## Mg/Zr co-substituted wurtzite GaN with cation-site fractions of 12.5% Mg and 12.5% Zr, zero stress, one Ga36Mg6Zr6N48 special quasirandom structure (SQS), single-domain
DFT (LDA) results
remark: the same calculation in r2SCAN+rVV10 missed its lab check
d33: 10.8 pm/V
d31: -4.2 pm/V
d15: -3.8 pm/V
thin-film piezoelectric coefficient d33,f along c, substrate-clamped: 7.08 pm/V

## wurtzite AlN with 25% In on the cation sublattice, zero stress, one Al36In12N48 special quasirandom structure (SQS), single-domain
DFT (LDA) results
remark: the same calculation in r2SCAN+rVV10 missed its lab check
d33: 5.8 pm/V
d31: -2.7 pm/V
d15: -4.4 pm/V
thin-film piezoelectric coefficient d33,f along c, substrate-clamped: 4.14 pm/V

## wurtzite Al0.75Sc0.25N with 12.5% Gd on the cation sublattice, zero stress, one Al30Sc12Gd6N48 special quasirandom structure (SQS), single-domain
DFT (LDA) results
remark: the same calculation in r2SCAN+rVV10 missed its lab check
d33: 28.6 pm/V
d31: -10.9 pm/V
d15: -3.6 pm/V
thin-film piezoelectric coefficient d33,f along c, substrate-clamped: 14.03 pm/V

## Ga/Y co-substituted wurtzite AlN with cation-site fractions of 8.33% Ga and 8.33% Y, zero stress, one Al40Ga4Y4N48 special quasirandom structure (SQS), single-domain
DFT (PBEsol) results
remark: the same calculation in r2SCAN+rVV10 missed its lab check
d33: 7.6 pm/V
d31: -3.2 pm/V
d15: -4.2 pm/V
thin-film piezoelectric coefficient d33,f along c, substrate-clamped: 5.29 pm/V

## polar orthorhombic (Pca21) HfO2 with Al on 12.5% of the cation sites and compensating vacancies on 3.12% of the O sites, with the dopants filling adjacent cation planes in turn, normal to the polar phase's c axis, stress-free, Hf28Al4O62 cell, single domain, axis 1 the long one and 3 along the polarization as counted from fluorite
hybrid DFT (HSE06) results
remark: not checked against measurements; uncertain, as one strain is very soft
d33: -3.2 pm/V
d31: -13.6 pm/V
d32: -0.4 pm/V
d15: -31.8 pm/V
d24: 12.5 pm/V

## Mg/Si co-substituted wurtzite GaN with cation-site fractions of 25% Mg and 25% Si, zero stress, one Ga24Mg12Si12N48 special quasirandom structure (SQS), single-domain
DFT (PBEsol) results
remark: the same calculation in r2SCAN+rVV10 missed its lab check
d33: 4.5 pm/V
d31: -2.1 pm/V
d15: -3.2 pm/V
thin-film piezoelectric coefficient d33,f along c, substrate-clamped: 3.34 pm/V

## hexagonal wurtzite Al0.67Sc0.33N with a cation-site Hf fraction of 4.17% and an anion-site C fraction of 4.17%, zero stress, one Al30Sc16Hf2C2N46 special quasirandom structure (SQS), single-domain
DFT (PBEsol) results
remark: the same calculation in r2SCAN+rVV10 missed its lab check
d33: 40.0 pm/V
d31: -13.7 pm/V
d15: -1.9 pm/V
thin-film piezoelectric coefficient d33,f along c, substrate-clamped: 18.48 pm/V

## Li/Al co-substituted wurtzite ZnO with cation-site fractions of 8.33% Li and 8.33% Al, zero stress, one Zn40Li4Al4O48 special quasirandom structure (SQS), single-domain
DFT (r2SCAN) results
remark: the same calculation in r2SCAN+rVV10 missed its lab check
d33: 12.0 pm/V
d31: -5.8 pm/V
d15: -11.8 pm/V
thin-film piezoelectric coefficient d33,f along c, substrate-clamped: 6.16 pm/V